DFT results

formula & symmetry & case & method & remark & result \\
\hline
La2Ir4InAs3 & P-4m2 & Si substituting for As (8-fold site), 1 in 12 & r2SCAN+SOC & - & density of states N(E) averaged over approximately E$_{F}$ ± 0.4 eV 0.492 states/eV per atom \\
WPt$_{5}$ & R32, rhombohedral & W$_\text{Pt}^{×}$ defect (next to 9 Pt and 3 W), supercell of 24 atoms & DFT (LDA) & - & density of states N(E) averaged over approximately E$_{F}$ ± 0.4 eV 0.906 states/eV per atom \\
SrAgAl6 & P4/mmm & neutral Sr vacancy, 32-atom cell & DFT-r2SCAN & - & density of states N(E) averaged over approximately E$_{F}$ ± 0.4 eV 0.270 states/eV per atom \\
HfTa$_{2}$VC$_{3}$ & R3m, rhombohedral & Hf$_\text{V}^{×}$ defect, supercell of 28 atoms & DFT (LDA) & - & density of states N(E) averaged over approximately E$_{F}$ ± 0.4 eV 0.558 states/eV per atom \\
BaNi3Ge2 & P63/mmc & neutral Ge-on-Ni antisite (12-fold site), 36-atom cell & DFT-r2SCAN & - & density of states N(E) averaged over approximately E$_{F}$ ± 0.4 eV 0.589 states/eV per atom \\
Co$_{2}$Ni$_{2}$GeSi$_{3}$ & Pm, monoclinic & - & r2SCAN+rVV10+SOC & - & density of states N(E) averaged over approximately E$_{F}$ ± 0.4 eV 0.311 states/eV per atom \\
Cu2ZnAl2 & P2/c & Mg substituting for Zn, 1 in 6 & SOGGA & - & density of states N(E) averaged over approximately E$_{F}$ ± 0.4 eV 0.240 states/eV per atom \\
Sc2Pt3IrGe4 & C222 & - & DFT-r2SCAN & - & density of states N(E) averaged over approximately E$_{F}$ ± 0.4 eV 0.417 states/eV per atom \\
SrAuP & P-6m2 & Ag substituting for Au, 12.5% Ag & DFT-HSE06 & - & density of states N(E) averaged over approximately E$_{F}$ ± 0.4 eV 0.149 states/eV per atom \\
Ca2CrPO7 & Cm & - & DFT-PBEsol & - & density of states N(E) averaged over approximately E$_{F}$ ± 0.4 eV 0.232 states/eV per atom; degree of spin polarisation around E$_{F}$ 98.00 %; largest on-site spin moment 0.760 μB \\
Fe$_{9}$Pt$_{2}$Ni & P4/mmm, tetragonal & V$_\text{Ni}^{×}$ defect, supercell of 48 atoms & DFT-r2SCAN & - & density of states N(E) averaged over approximately E$_{F}$ ± 0.4 eV 0.788 states/eV per atom; degree of spin polarisation around E$_{F}$ -68.07 %; net magnetic moment of the simulation cell (spin only) 108 μB; largest on-site spin moment 2.999 μB \\
In$_{3}$PSb$_{2}$ & P$\bar{3}$m1, trigonal & S$_\text{P}$ defect, substituted fraction x = 1/4 & DFT-PBEsol & - & density of states N(E) averaged over approximately E$_{F}$ ± 0.4 eV 0.476 states/eV per atom \\
Ag2AsS3 & Cm & - & DFT (LDA) & - & density of states N(E) averaged over approximately E$_{F}$ ± 0.4 eV 0.396 states/eV per atom \\
Sn4SiGe5 & Cm & neutral Sn vacancy (site 3 of 4), 30-atom cell & DFT (LDA) & - & density of states N(E) averaged over approximately E$_{F}$ ± 0.4 eV 0.217 states/eV per atom \\
Ir6NiRu & Cmmm & - & DFT-PBEsol & - & density of states N(E) averaged over approximately E$_{F}$ ± 0.4 eV 1.079 states/eV per atom; mixing energy relative to Ir$_{3}$Ni and Ir$_{3}$Ru in the I4/mmm structure 11.95 meV atom⁻¹ \\
CoNi$_{7}$ & P$\bar{6}$m2, hexagonal & Cu$_\text{Ni}$ defect (site 1 of 3), substituted fraction x = 1/21 & DFT-HSE06 & - & density of states N(E) averaged over approximately E$_{F}$ ± 0.4 eV 0.311 states/eV per atom; degree of spin polarisation around E$_{F}$ -38.92 %; net magnetic moment of the simulation cell (spin only) 21.57 μB; largest on-site spin moment 2.248 μB \\
PtNi$_{2}$ & C2/m, monoclinic & Pd$_\text{Ni}$ defect (next to 8 Ni and 4 Pt), substituted fraction x = 1/24 & DFT-HSE06 & - & density of states N(E) averaged over approximately E$_{F}$ ± 0.4 eV 0.355 states/eV per atom; degree of spin polarisation around E$_{F}$ -39.52 %; net magnetic moment of the simulation cell (spin only) 27.86 μB; largest on-site spin moment 1.249 μB \\
NbMo$_{4}$SSe$_{9}$ & - & sheet & DFT-r2SCAN & - & density of states N(E) averaged over approximately E$_{F}$ ± 0.4 eV 0.382 states/eV per atom \\
Sc$_{3}$URe$_{8}$ & P3m1, trigonal & - & DFT-PBEsol & - & density of states N(E) averaged over approximately E$_{F}$ ± 0.4 eV 1.118 states/eV per atom; degree of spin polarisation around E$_{F}$ 11.29 %; largest on-site spin moment 0.892 μB \\
HfWZn$_{4}$ & F$\bar{4}$3m, cubic & V$_\text{W}^{×}$ defect, supercell of 24 atoms & WC & doubtful: the average over energy may be far from the value at the Fermi level itself, and can even change the other way & density of states N(E) averaged over approximately E$_{F}$ ± 0.4 eV 0.566 states/eV per atom \\
BaLa$_{2}$Se$_{3}$ & P$\bar{3}$m1, trigonal & S$_\text{Se}$ defect (next to 3 Ba and 3 La), substituted fraction x = 1/12 & DFT-HSE06 & - & density of states N(E) averaged over approximately E$_{F}$ ± 0.4 eV 0.338 states/eV per atom \\
ScZrZn$_{2}$ & P4/mmm, tetragonal & Sc$_\text{Zn}^{×}$ defect, supercell of 32 atoms & r2SCAN+SOC & - & density of states N(E) averaged over approximately E$_{F}$ ± 0.4 eV 0.814 states/eV per atom \\
Ir$_{2}$Pt$_{6}$GeSi$_{7}$ & Pm, monoclinic & V$_\text{Pt}^{×}$ defect (site 3 of 6), supercell of 32 atoms & DFT-PBEsol & - & density of states N(E) averaged over approximately E$_{F}$ ± 0.4 eV 0.206 states/eV per atom \\
ScHf3Pt2 & Pmc21 & - & MS0 & - & density of states N(E) averaged over approximately E$_{F}$ ± 0.4 eV 0.584 states/eV per atom \\
Ti$_{3}$Ir$_{4}$In & P4/mmm, tetragonal & Ge$_\text{In}$ defect, substituted fraction x = 1/4 & DFT-HSE06 & - & density of states N(E) averaged over approximately E$_{F}$ ± 0.4 eV 0.349 states/eV per atom \\
BaRh$_{3}$Ge$_{2}$ & Imma, orthorhombic & As$_\text{Ge}$ defect, substituted fraction x = 1/12 & DFT-r2SCAN & - & density of states N(E) averaged over approximately E$_{F}$ ± 0.4 eV 0.362 states/eV per atom \\
SrPt$_{5}$Sb & P$\bar{1}$, triclinic & V$_\text{Sb}^{×}$ defect, supercell of 42 atoms & r2SCAN-L & - & density of states N(E) averaged over approximately E$_{F}$ ± 0.4 eV 0.676 states/eV per atom \\
WRuNi$_{2}$ & P4/mmm, tetragonal & H$_\text{i}^{×}$ defect, supercell of 32 atoms & DFT-HSE06 & - & density of states N(E) averaged over approximately E$_{F}$ ± 0.4 eV 0.517 states/eV per atom \\
Ti2Si3 & Fmmm & neutral H interstitial, 30-atom cell & DFT-r2SCAN & - & density of states N(E) averaged over approximately E$_{F}$ ± 0.4 eV 0.336 states/eV per atom \\
Th$_{7}$Te$_{12}$ & P$\bar{6}$, hexagonal & C$_\text{i}^{×}$ defect, supercell of 38 atoms & DFT-HSE06 & - & density of states N(E) averaged over approximately E$_{F}$ ± 0.4 eV 0.173 states/eV per atom \\
In$_{4}$Bi$_{3}$ & R$\bar{3}$, rhombohedral & C$_\text{i}^{×}$ defect, supercell of 28 atoms & SG4 & - & density of states N(E) averaged over approximately E$_{F}$ ± 0.4 eV 0.472 states/eV per atom \\
Nb$_{3}$WSi$_{2}$C$_{6}$ & P3m1, trigonal & Al$_\text{Si}$ defect (site 1 of 2), substituted fraction x = 1/6 & r2SCAN+SOC & - & density of states N(E) averaged over approximately E$_{F}$ ± 0.4 eV 0.388 states/eV per atom \\